DFT results

DFT-LDA gives BiAgSrSe3 (P21/m) (remark: doubtful) a mh* (harmonic average over directions) of 1.145 m₀.

MS0 predicts that ZnBeS2 (I-42d) has a mh* (harmonic average over directions) of 0.702 m₀.

HSE06+D3 predicts that BTeS (P-1) has a mh* (harmonic average over directions) of 0.467 m₀.

PBEsol+D3(BJ) gives a two-dimensional crystal of Ga6Te2Se3S (Cm) (2L) a mh* (harmonic average over directions) of 0.494 m₀.

SCAN+rVV10 gives Fe2Cs2I5Br (Cm) a mh* (harmonic average over directions) of 1.559 m₀ and a largest on-site spin moment of 3.435 Bohr magnetons.

r2SCAN meta-GGA gives Al2BP2As (I-4m2) a mh* (harmonic average over directions) of 0.303 m₀.

r2SCAN meta-GGA gives YLaO2Te (I4mm) a mh* (harmonic average over directions) of 0.500 m₀.

DFT (PBEsol) predicts that Zn3HgTe4 (Cm) has a mh* (harmonic average over directions) of 0.119 m₀, a shear modulus (VRH average) of 20.94 GPa, an E_Hill of 54.83 GPa, a νH of 0.309 and a polycrystalline longitudinal sound velocity of 3.441 km s⁻¹.

DFT (PBEsol) predicts that Zr6N6TeS2 (P-31m) (remark: doubtful: the gap is so narrow that the bands may be inverted) has a mh* (harmonic average over directions) of 0.421 m₀.

rVV10 gives SnCd3At8 (Pm) a mh* (harmonic average over directions) of 1.048 m₀, a shear modulus (VRH average) of 7.81 GPa, an E_Hill of 20.68 GPa, an ω_max(Γ) of the simulation cell of 130.8 cm^-1, a mixing energy relative to CdAt2 and SnAt2 in the R-3m structure of 4.664 meV/atom and a νH of 0.324.

r2SCAN+D4 gives Zn2CdMg2Se5 (I-4m2) a mh* (harmonic average over directions) of 0.450 m₀.

rVV10 predicts that a two-dimensional crystal of Pt2SSe2Te (P21) (3L) has a mh* (harmonic average over directions) of 0.900 m₀.